DFT-r2SCAN gives MgZnO₂ (magnesium zinc oxide) (space group P3̄m1) (at p = 20 GPa) a lattice thermal conductivity at 300 K, averaged over x, y and z of 15.17 W/m-K, a lattice thermal conductivity κ⊥ (normal to c) at 300 K of 17.15 W/m-K, a c-axis lattice thermal conductivity at 300 K of 11.20 W/m-K and an average lattice thermal conductivity of the isotopically pure crystal at 300 K of 15.85 W/m-K.
DFT (LDA) predicts that LiPS (space group P2₁/m) has a formation enthalpy of -0.72 eV atom⁻¹.
DFT-PBEsol predicts that Bi2Te2O7 (space group C2/m) has a cell volume per atom of 16.2 Å³/atom.
DFT-HSE06 predicts that Cu2ZnGeTe4 (space group I-42m) (-1.5% uniaxial strain along [100]) has a calculated direct band gap of 0.556 eV, an E_strained − E_unstrained of 0.938 meV per atom and a uniaxial tensile stress (negative in compression) of -0.678 GPa.
HSEsol predicts that NbHfTaC3 (space group Imm2) (on the lattice of VHfTaC3) has a calculated energy band gap of 0.00 eV.
DFT-PBEsol predicts that CGe2Pb5 (space group I-42m) has a formation enthalpy of 0.63 eV atom⁻¹.
LAK predicts that LaLuV₂O₈ (lanthanum lutetium vanadium oxide) (space group I4̄m2) (remark: doubtful: it includes the strain energy of another functional's geometry) has a ΔH_mix relative to LaVO₄ (I41/amd) and LuVO₄ (I41/amd) of 30.95 meV per atom.
MS0 gives Zr₄RuCu intermetallic (space group Cmmm) ((100) biaxial strain, ε = +1%) a cell volume per atom of 19.3 Å³/atom.
DFT-HSE06 predicts that ZnZr₃ intermetallic (space group Pmmn) has a calculated energy band gap of 0.00 eV.
optB88-vdW gives CsNaZnO2 (space group C2/c) (remark: doubtful: it includes the strain energy of another functional's geometry) a formation enthalpy of -1.59 eV atom⁻¹.
DFT (LDA) predicts that rhombohedral indium(III) oxide ((112̄0) biaxial strain, ε = +1.5%) has an E_strained − E_unstrained of 4.222 meV per atom and a mean in-plane normal stress in the tension-positive convention of 3.501 GPa.
BEEF-vdW predicts that Fe₂IrZn intermetallic (space group P4/mmm) has a net magnetization of 1.52 μB per atom.
DFT-r2SCAN predicts that CdGaAsS (space group R3m) ((0001) biaxial strain, ε = +2%) has a cell volume per atom of 24.6 Å³/atom.
DFT-PBEsol predicts that Y₂Ga₂Se (yttrium gallium selenide) (space group R3̄m) has a formation enthalpy of -1.23 eV atom⁻¹.
DFT-r2SCAN predicts that KRbLaYTe₄ (space group P2/m) (remark: without LO-TO splitting) has a top zone-centre optical mode of 163 cm-1.
DFT-PBEsol gives AuCu₄Ag intermetallic (space group F4̄3m) a compression modulus of 154 GPa.
PET-OMat-S (machine-learned potential) predicts that V₅Ni intermetallic (space group P2/m) ((001) biaxial strain, ε = +1.5%) has a cell volume per atom of 13.1 Å³/atom.
HSE06+D3 gives ZrS3 (space group P21/m) (+2% uniaxial strain along [100]) a calculated energy band gap of 1.94 eV. Experimentally, unstrained ZrS3 (ZrSe3 type, P21/m) has an optical gap of 2.2 eV (optical absorption).
PET-OMat-S (machine-learned potential) predicts that Hf₄Nb₄MgIn intermetallic (space group Cmmm) (remark: without LO-TO splitting) has a top zone-centre optical mode of 242 cm-1.
HISS predicts that Mg₃Cd₃S₄Te₂ (space group P3m1) has a calculated direct band gap of 1.707 eV and a directional harmonic mean hole mass ⟨1/mh*⟩⁻¹ of 0.488 m0.
DFT-PBEsol gives Ca3Lu4O9 (space group R32) a compression modulus of 132 GPa.
DFT-PBEsol predicts that In₂SnTeO₈ (space group Cmmm) (at p = 4 GPa) has a lowest optical-branch frequency at the BZ center (negative for an imaginary mode) of 54.94 cm-1.
DFT-PBEsol predicts that Sc₂GaN₃ (scandium gallium nitride) (space group Pmmm) has a cell volume per atom of 10.7 Å³/atom.
SG4 predicts that MoPt2-type VPt₂ has a lowest optical-branch frequency at the BZ center (negative for an imaginary mode) of 111.6 cm-1.
DFT-r2SCAN predicts that La2Pt2SbP (space group P3m1) has a unit cell dimension a of 4.413 angstrom, a cell length c of 8.375 angstrom, a theoretical density of 9.648 g/cm3 and an average nearest-neighbor distance ⟨dNN⟩ of 2.776 angstrom.
rVV10 gives Sn₃VS₇Te (space group P3m1) a lowest optical-branch frequency at the BZ center (negative for an imaginary mode) of 18.26 cm-1.
DFT (LDA) predicts that NbTi5C3N3 (space group P4mm) has a density of states within about 0.4 eV of the Fermi energy of 0.325 states/eV per atom.
optB86b-vdW gives Y₂O (yttrium oxide) (space group P6₃mc) (remark: doubtful: it includes the strain energy of another functional's geometry) a formation enthalpy of -1.99 eV atom⁻¹.
DFT-r2SCAN predicts that Ta₂WRu₂ intermetallic (space group I4mm) (using the Ta₂WMo₂ cell parameters) has an average nearest-neighbor distance ⟨dNN⟩ of 2.732 angstrom and a mean distance d_avg of the 8 nearest atoms from the Ru site of 2.788 angstrom.
DFT-r2SCAN predicts that Sn₇Ge₃PbSi (space group P3m1) (at p = 3 GPa) has a cell volume per atom of 29.5 Å³/atom.
HISS gives Ga7As4Sb3 (space group R3m) (at 8 GPa) a calculated direct band gap of 0.990 eV.
DFT-PBEsol gives BaVSbO₆ (space group P312) a CBM effective mass of 0.92 m0.